Crystal	Case	Functional	Wiberg bond index of the Ga–O bond to the leaving group
transition state in the aqueous cleavage of the Ga-O bond of Ga(OH)2(H2O)-OZn(OH)(H2O)2 (a cluster model of an oxide of In, Ga, Zn or Sn, such as IGZO or ITO) by water	3 further explicit waters, in pure water, hydrolysis; at this point: Ga-O breaks	ωB97M-V/SMD//B3LYP-D4	0.12